Calculated properties

Calculations on an O atom (bonded to 2 In and 2 Zn; 2.85 Å from the defect) at interstitial H (charge +1; as a hydroxyl; nearest metals Zn at 2.3 Å, In at 2.6 Å, Ga at 2.6 Å, Zn at 2.7 Å and In at 3.0 Å) in amorphous InGaZnO4 (cooled at 270 K/ps) with r²SCAN (remark: such values missed their lab check; a learned potential made the glass) yield a ¹⁷O NMR quadrupolar coupling parameter C_Q of 2.35 MHz and an asymmetry parameter η of the electric field gradient tensor of 0.39. With r2SCAN with semicore states, we obtain for an O atom (bonded to 1 In and 2 Ga at 1.85 to 2.05 Å) in a-In–Ga–Zn–O with cation ratio In:Ga:Zn = 4:2:3 (defect-free, quenched sample 1) (remark: such values missed their lab check; a learned potential made the glass) a ¹⁷O NMR quadrupolar coupling parameter C_Q of 5.79 MHz. Calculations on an O atom (bonded to 3 In and 1 Zn; 2.86 Å from the defect) at an O vacancy holding one H (charge -1; as H on metal; the missing O was bonded to 3 In and 1 Zn; nearest metals In at 1.7 Å, In at 2.0 Å, In at 2.3 Å, In at 3.5 Å and In at 3.9 Å) in a-In–Ga–Zn–O with cation ratio In:Ga:Zn = 10:1:1 with r²SCAN (remark: such values missed their lab check; a learned potential made the glass; it may ionize in a larger cell; metals trap two of the electrons, and in HSE06 such forms are almost never as stable as charge +1) yield a ¹⁷O NMR quadrupolar coupling parameter C_Q of 2.14 MHz and an asymmetry parameter η of the electric field gradient tensor of 0.89. With r²SCAN, we obtain for an O atom (bonded to 2 In and 2 Zn; 3.79 Å from the defect) at an O vacancy (charge 0; the missing O was bonded to 3 In and 1 Zn; nearest metals In at 1.8 Å, Zn at 2.4 Å, In at 2.6 Å, In at 2.7 Å and In at 3.0 Å) in amorphous In-Zn oxide (In:Zn = 5:1) (remark: such values missed their lab check; a learned potential made the glass; it may ionize in a larger cell) a ¹⁷O NMR quadrupolar coupling parameter C_Q of -3.01 MHz and an asymmetry parameter η of the electric field gradient tensor of 0.72. With HSE06 on r2SCAN geometries, we obtain for an O atom (bonded to 4 In at 2.13 to 2.41 Å) in amorphous In₂O₃ (a-In₂O₃) (defect-free, quenched sample 4) (remark: such values missed their lab check; a learned potential made the glass) a ¹⁷O NMR quadrupolar coupling parameter C_Q of -1.21 MHz. Calculations on an O atom (bonded to 4 In at 2.11 to 2.27 Å) in amorphous oxide of In and Zn in the atomic ratio 1:2 (defect-free, quenched sample 2) with r²SCAN (remark: such values missed their lab check; a learned potential made the glass) yield a ¹⁷O NMR quadrupolar coupling parameter C_Q of 2.33 MHz and an asymmetry parameter η of the electric field gradient tensor of 0.44. Calculations on an O atom (bonded to 1 Ga and 3 Zn; 3.34 Å from the defect) at interstitial H (charge -1; as a hydroxyl; nearest metals Zn at 2.3 Å, Zn at 2.4 Å, Ga at 2.6 Å, Ga at 2.6 Å and Ga at 2.9 Å) in amorphous Ga-Zn oxide (Ga:Zn = 1:2) with HSE06 on r2SCAN geometries (remark: such values missed their lab check; a learned potential made the glass; metals trap two of the electrons, and in HSE06 such forms are almost never as stable as charge +1) yield a ¹⁷O NMR quadrupolar coupling parameter C_Q of 1.80 MHz. With HSE06 on r2SCAN geometries, we obtain for an O atom (bonded to 3 Ga; 3.92 Å from the defect) at interstitial H (charge +1; as a hydroxyl; nearest metals Ga at 2.3 Å, Zn at 2.5 Å, Zn at 2.9 Å, In at 3.0 Å and In at 3.1 Å) in a-In–Ga–Zn–O with cation ratio In:Ga:Zn = 2:2:1 (remark: such values missed their lab check; a learned potential made the glass) a ¹⁷O NMR quadrupolar coupling parameter C_Q of 5.00 MHz. With HSE06 on r2SCAN geometries, we obtain for an O atom (neighbours Ga at 1.89 Å (which has 4 O), Ga at 1.92 Å (3 O), Ga at 1.98 Å (5 O); 2.08 Å from the defect) at an O vacancy holding one H (charge -1; as H on metal; the missing O was bonded to 3 Ga; nearest metals Ga at 1.4 Å, Zn at 2.0 Å, Ga at 2.3 Å, Zn at 3.0 Å and Ga at 3.2 Å) in a-In–Ga–Zn–O with cation ratio In:Ga:Zn = 1:2:1 (remark: such values missed their lab check; a learned potential made the glass; metals trap two of the electrons, and in HSE06 such forms are almost never as stable as charge +1) a ¹⁷O NMR quadrupolar coupling parameter C_Q of 5.54 MHz and an asymmetry parameter η of the electric field gradient tensor of 0.50. With HSE06 on r2SCAN geometries, we obtain for an O atom (bonded to 3 Ga; 3.20 Å from the defect) at interstitial H (charge -1; as a hydroxyl; nearest metals Ga at 2.3 Å, Zn at 2.8 Å, Ga at 3.0 Å, Ga at 3.1 Å and Ga at 3.1 Å) in amorphous oxide of Ga and Zn in the atomic ratio 5:1 (remark: such values missed their lab check; a learned potential made the glass; metals trap two of the electrons, and in HSE06 such forms are almost never as stable as charge +1) a ¹⁷O NMR quadrupolar coupling parameter C_Q of 5.24 MHz. Calculations on an O atom (bonded to 2 In and 2 Ga; 3.72 Å from the defect) at an O vacancy (charge +2; the missing O was bonded to 2 In, 1 Ga and 1 Zn; nearest metals In at 2.2 Å, Ga at 2.3 Å, In at 2.3 Å, Zn at 2.9 Å and Zn at 3.4 Å) in a-In–Ga–Zn–O with cation ratio In:Ga:Zn = 2:1:3 with HSE06 on r2SCAN geometries (remark: such values missed their lab check; a learned potential made the glass; includes a lasting rearrangement of the glass) yield a ¹⁷O NMR quadrupolar coupling parameter C_Q of -1.76 MHz. Calculations on an O atom (bonded to 2 In and 2 Zn; 2.60 Å from the defect) at interstitial H (charge -1; as H on metal; nearest metals In at 2.0 Å, In at 2.1 Å, Zn at 2.4 Å, Zn at 2.6 Å and Zn at 2.7 Å) in amorphous In-Zn oxide (In:Zn = 1:3) with HSE06 on r2SCAN geometries (remark: such values missed their lab check; a learned potential made the glass; usually not the lowest form at this charge) yield a ¹⁷O NMR quadrupolar coupling parameter C_Q of 1.70 MHz. With HSE06 on r2SCAN geometries, we obtain for an O atom (neighbours Zn at 1.99 Å (which has 4 O), In at 2.14 Å (5 O), In at 2.30 Å (5 O), In at 2.39 Å (4 O); 2.97 Å from the defect) at an O vacancy (charge 0; the missing O was bonded to 3 In and 1 Zn; nearest metals Zn at 1.5 Å, In at 2.0 Å, In at 2.4 Å, In at 2.7 Å and In at 3.4 Å) in a-In–Ga–Zn–O with cation ratio In:Ga:Zn = 3:1:2 (remark: such values missed their lab check; a learned potential made the glass; includes a lasting rearrangement of the glass) a ¹⁷O NMR quadrupolar coupling parameter C_Q of -0.41 MHz and an asymmetry parameter η of the electric field gradient tensor of 0.52. With r²SCAN, we obtain for an O atom (bonded to 2 In and 1 Ga; 2.72 Å from the defect) at interstitial H (charge -1; as H on metal; nearest metals In at 1.8 Å, Ga at 2.3 Å, Ga at 2.9 Å, In at 3.0 Å and Ga at 3.2 Å) in amorphous oxide of In and Ga in the atomic ratio 1:1 (remark: such values missed their lab check; a learned potential made the glass; usually not the lowest form at this charge) a ¹⁷O NMR quadrupolar coupling parameter C_Q of 5.02 MHz and an asymmetry parameter η of the electric field gradient tensor of 0.81. Calculations on an O atom (neighbours Ga at 1.80 Å (which has 4 O), Zn at 1.99 Å (4 O), In at 2.06 Å (4 O); 2.81 Å from the defect) at interstitial H (charge -1; as H on metal; nearest metals In at 1.8 Å, Ga at 2.7 Å, Ga at 2.7 Å, Zn at 2.8 Å and Zn at 2.9 Å) in amorphous In-Ga-Zn oxide (In:Ga:Zn = 1:3:2) with HSE06 on r2SCAN geometries (remark: such values missed their lab check; a learned potential made the glass; usually not the lowest form at this charge) yield a ¹⁷O NMR quadrupolar coupling parameter C_Q of 4.41 MHz and an asymmetry parameter η of the electric field gradient tensor of 0.52. With LAK on r2SCAN geometries, we obtain for an O atom (bonded to 3 Ga at 1.85 to 1.93 Å) in amorphous Ga2O3 (defect-free, quenched sample 4) (remark: such values missed their lab check; a learned potential made the glass) a ¹⁷O NMR quadrupolar coupling parameter C_Q of 4.08 MHz. Calculations on an O atom (bonded to 2 In and 1 Ga; 3.56 Å from the defect) at an O vacancy (charge +2; the missing O was bonded to 2 In and 2 Zn; nearest metals Zn at 2.0 Å, In at 2.4 Å, In at 2.4 Å, Zn at 3.0 Å and Ga at 3.4 Å) in a-In–Ga–Zn–O with cation ratio In:Ga:Zn = 1:1:2 with HSE06 on r2SCAN geometries (remark: such values missed their lab check; a learned potential made the glass; includes a lasting rearrangement of the glass) yield a ¹⁷O NMR quadrupolar coupling parameter C_Q of -3.84 MHz. With HSE06 on r2SCAN geometries, we obtain for an O atom (bonded to 3 In at 2.00 to 2.16 Å) (the higher in coupling of 2 such) in a-In–Ga–Zn–O with cation ratio In:Ga:Zn = 3:2:1 (defect-free, quenched sample 1) (remark: such values missed their lab check; a learned potential made the glass) a ¹⁷O NMR quadrupolar coupling parameter C_Q of 5.56 MHz. With LAK on r2SCAN geometries, we obtain for an O atom (bonded to 1 In and 2 Ga at 1.85 to 2.28 Å) in a-In–Ga–Zn–O with cation ratio In:Ga:Zn = 2:1:2 (defect-free, quenched sample 3) (remark: such values missed their lab check; a learned potential made the glass; the sign means little, as η is near 1) a ¹⁷O NMR quadrupolar coupling parameter C_Q of -3.58 MHz. Calculations on an O atom (bonded to 1 Ga and 3 Zn at 1.87 to 2.00 Å) in a-In–Ga–Zn–O with cation ratio In:Ga:Zn = 1:3:6 (defect-free, quenched sample 3) with r²SCAN (remark: such values missed their lab check; a learned potential made the glass) yield a ¹⁷O NMR quadrupolar coupling parameter C_Q of 1.40 MHz and an asymmetry parameter η of the electric field gradient tensor of 0.16. With r²SCAN, we obtain for an O atom (bonded to 2 In and 2 Ga; 2.67 Å from the defect) at interstitial H (charge -1; as H on metal; nearest metals In at 1.7 Å, Ga at 2.3 Å, In at 3.0 Å, Ga at 3.2 Å and Ga at 3.2 Å) in amorphous In-Ga oxide (In:Ga = 3:1) (remark: such values missed their lab check; a learned potential made the glass; the structure isn't a minimum in HSE06; usually not the lowest form at this charge; includes a lasting rearrangement of the glass) a ¹⁷O NMR quadrupolar coupling parameter C_Q of -2.68 MHz and an asymmetry parameter η of the electric field gradient tensor of 0.37. Calculations on an O atom (bonded to 1 In, 2 Ga and 1 Zn at 1.91 to 2.31 Å) in amorphous In-Ga-Zn oxide (In:Ga:Zn = 1:1:4) (defect-free, quenched sample 2) with r2SCAN with semicore states (remark: such values missed their lab check; a learned potential made the glass) yield a ¹⁷O NMR quadrupolar coupling parameter C_Q of -2.70 MHz. Calculations on an O atom (bonded to 2 Ga and 1 Zn; 2.96 Å from the defect) at an O vacancy holding one H (charge -1; as H on metal; the missing O was bonded to 1 Ga and 3 Zn; nearest metals Ga at 1.5 Å, Zn at 1.7 Å, Zn at 1.8 Å, Zn at 2.0 Å and Ga at 3.3 Å) in amorphous oxide of Ga and Zn in the atomic ratio 1:1 with r²SCAN (remark: such values missed their lab check; a learned potential made the glass; metals trap two of the electrons, and in HSE06 such forms are almost never as stable as charge +1; the sign means little, as η is near 1) yield a ¹⁷O NMR quadrupolar coupling parameter C_Q of 4.86 MHz and an asymmetry parameter η of the electric field gradient tensor of 0.92. With LAK on r2SCAN geometries, we obtain for an O atom (bonded to 3 In; 3.08 Å from the defect) at interstitial H (charge -1; as a hydroxyl; nearest metals Zn at 2.5 Å, Zn at 2.6 Å, Ga at 2.7 Å, In at 2.8 Å and Ga at 3.0 Å) in amorphous In-Ga-Zn oxide (In:Ga:Zn = 2:1:1) (remark: such values missed their lab check; a learned potential made the glass; the structure isn't a minimum in HSE06; metals trap two of the electrons, and in HSE06 such forms are almost never as stable as charge +1; includes a lasting rearrangement of the glass; the sign means little, as η is near 1) a ¹⁷O NMR quadrupolar coupling parameter C_Q of -3.79 MHz.